Calculated properties

Q: What does ωB97X-D3(BJ) give for gaseous Ru(CO)3(thf) (name: tricarbonyl(tetrahydrofuran)ruthenium)?
A: The θ$_{max}$(C–Ru–O) is 171 °.